SiH2F2 adsorbed on Mo(111) was studied in optB88-vdW//rev-vdW-DF2 (remark: the same calculation in rev-vdW-DF2 missed its lab check; some starts fell apart, so it may be short-lived), where its binding energy to the surface (negative if bound) equals -1.41 eV and its formation energy taking HF(g), SiH₄(g) and H₂(g) as reference states equals -3.99 eV.

Within r²SCAN, the 11 O atoms (those within 4 Å of the defect) at an O vacancy (charge 0; the missing O was bonded to 3 In; nearest metals In at 1.9 Å, In at 2.0 Å, In at 3.0 Å, Zn at 3.3 Å and In at 3.6 Å) in low-density a-InGaZnO₄ (ρ = 4.75 g/cm³) (remark: not checked against measurements; a learned potential made the glass) is found to have an average O 1s XPS binding-energy shift (initial-state approximation, referenced to the same atoms without the defect) of -0.11 eV.

Palladium hopping between interstitial positions in HfZrO₄ (space group Pc) (an ordered alloy, path: the lowest for long-range travel along one line, charge 0) was studied in HSE06 (remark: not checked against measurements), where its migration barrier equals 0.91 eV.

the Li + Ar system (two neutral atoms in free space) (lowest electronic state found, relative to the separate atoms) was studied in scalar-relativistic MP2 (remark: not checked against measurements), where its interaction energy at a separation of 0.6 Å equals 111.1 eV, its interaction energy at a separation of 0.7 Å equals 74.32 eV, its interaction energy at a separation of 0.8 Å equals 52.47 eV, its interaction energy at a separation of 0.9 Å equals 37.30 eV, its interaction energy at a separation of 1 Å equals 26.03 eV and its interaction energy at a separation of 1.1 Å equals 17.81 eV.

Within r2SCAN ΔSCF on r2SCAN+rVV10 geometries, a C atom (bonded to O and 2 C, and to O of the surface) of intact adsorbed hexafluoroacetylacetone (enol) on a-HfO₂ functionalized with OH at 6.7 groups/nm² (coverage 0.84 per nm²) (remark: not checked against measurements; one small patch, and a learned potential made the glass; at best metastable, as a reacted form is lower; a bond of the surface opens) is found to have a XPS chemical shift of C 1s referenced to C bound to O and 2 C in gaseous Hhfac, with bond lengths to heavy atoms of 1.31, 1.36 and 1.52 Å of -0.81 eV, an initial-state part of the C 1s shift (relative to C bonded to O and 2 C in gaseous Hhfac, 1.31, 1.36 and 1.52 Å from its heavy neighbours) of 0.18 eV and a final-state (screening) part of the C 1s shift (relative to C bonded to O and 2 C in gaseous Hhfac, 1.31, 1.36 and 1.52 Å from its heavy neighbours) of -0.99 eV.

the reaction H₂O₂ + SiH(GeH₃)(SiH₃)₂ → H₂O + SiH(SiH₃)₂(OGeH₃) in aqueous solution (undissociated molecules at 1 mol/L in pure water, no explicit solvent) was studied in ωB97M-V/C-PCM//B3LYP-D4 (remark: checked against only a few measurements), where its Gibbs free energy change for the reaction at 25 °C equals -400.2 kJ/mol.

InP (space group F-43m) (under a constant hydrostatic pressure of 8 GPa, in tension along [111], other stresses relaxed, stress and strain counted from the hydrostatic state) was studied in r²SCAN, where its length of the most stretched In–P bond at 12.5% tensile strain equals 2.626 Å, its length of the most stretched In–P bond at 15% tensile strain equals 2.674 Å, its length of the most stretched In–P bond at 17.5% tensile strain equals 2.731 Å, its length of the most stretched In–P bond at 20% tensile strain equals 2.787 Å, its length of the most stretched In–P bond at 22.5% tensile strain equals 2.860 Å and its length of the most stretched In–P bond at 23.8% tensile strain equals 2.905 Å.

The reaction CH3SO3* → CH3* + SO2* + O* at a full inhibitor layer of methanesulfonic acid (bound by MeSO3H → CH3SO3* + ½ H2; 6.1 per nm²) on bare W(110) slab (1.48 nm² cell) was studied in transition-state theory on r2SCAN+rVV10 (remark: this method missed its lab check on layers' densities and losses; faster ways of decomposing weren't searched; other bonds change too; the product can fall back, so it assumes a further step that takes 1 s; the products may lie far above their lowest places; with estimated vibrations), where its log10 of the site-normalised net rate (s⁻¹) at 150 °C, parallel reactions not considered equals -12.5, its log10 of the site-normalised net rate (s⁻¹) at 250 °C, parallel reactions not considered equals -10.1, its log10 of the site-normalised net rate (s⁻¹) at 350 °C, parallel reactions not considered equals -8.5 and its log10 of the site-normalised net rate (s⁻¹) at 450 °C, parallel reactions not considered equals -7.3.

An ordered monolayer of the thiol C10H5F17S (R-SH → RS* + H*, R = 1H,1H,2H,2H-perfluorodecyl, H* on a surface anion) on bare wurtzite ZnO(10-10) (2.98 molecules per nm², 1 per cell) was studied in BEEF-vdW on rev-vdW-DF2 geometries (remark: this kind of calculation missed its lab check; such changes were mostly too negative), where its work function shift ΔΦ on coating (vacuum-level step, excluding band bending) equals 0.45 eV.

the aqueous equilibrium [Mn(H2O)6]²⁺ + C2H8N2 ⇌ [Mn(C2H8N2)(H2O)4]²⁺ + 2 H2O (ligand, in any protonation state: ethylenediamine) was studied in LC-ωPBE-D3(BJ)/SMD//B3LYP-D4 with no outer waters (remark: the same calculation in ωB97M-V/SMD missed its lab check; the method's mean absolute error on like measurements is 8.8 log units), where its binding constant expressed as log10 K at 25 °C equals 10.9.

TaCl4 adsorbed on Si-terminated TaSi2(10-12) was studied in r2SCAN+rVV10//rev-vdW-DF2 (remark: the same calculation in rev-vdW-DF2 missed its lab check; some starts fell apart, so it may be short-lived), where its binding energy to the surface (negative if bound) equals -2.52 eV and its E_form (ref. Ta(s), HCl(g), H₂(g)) equals -5.07 eV.

the reaction SiClF3* → SiF3* + Cl* on Si-terminated PtSi(011) (axes b < a < c) was studied in harmonic transition-state theory on RPBE//rev-vdW-DF2 (remark: the reactant is unbound in this method, so this means little), where its log10 of the forward rate constant in s⁻¹ at 200 °C equals 3.8, its log10 of the forward rate constant in s⁻¹ at 300 °C equals 5.2 and its log10 of the forward rate constant in s⁻¹ at 400 °C equals 6.2.

BO* → B* + O* dissociation on Si-terminated RhSi(011) (MnP type, axes b < a < c) was studied in r2SCAN+rVV10//rev-vdW-DF2 (remark: not checked against measurements), where its reaction energy for separately adsorbed reactants and products equals 2.38 eV.

Within r2SCAN+rVV10 with HSE06 band edges, a germanium substitutional on sulfur in 2H-MoS₂ (in the growth that favours it most, with chemical potentials relative to the elements of -0.18 eV for Ge and -1.4 eV for S) (remark: not checked against measurements) is found to have a formation energy in the 0 charge state with the Fermi level at the valence band maximum of 2.52 eV, a formation energy in the -1 charge state with the Fermi level at the valence band maximum of 2.55 eV, a formation energy in the -2 charge state with the Fermi level at the valence band maximum of 3.55 eV and an E_form (EF at midgap) of 1.81 eV.

the reaction AlH(CH₃)Cl(a) → Al(CH₃)Cl(a) + H(a) on Al-terminated γ-TiAl(110) was studied in r2SCAN+rVV10//rev-vdW-DF2 (remark: the same calculation in rev-vdW-DF2 missed its lab check; the slab's lower magnetic state isn't used), where its activation barrier relative to the adsorbed reactant equals 0.05 eV and its apparent activation energy relative to the gas-phase reactant equals -1.95 eV.

one Ca atom on a free-standing pristine HfSe₂ monolayer with the octahedral 1T structure was studied in r2SCAN+rVV10 (remark: not checked against measurements; may not be converged), where its cross-layer diffusion barrier starting at the landing site equals 4.52 eV.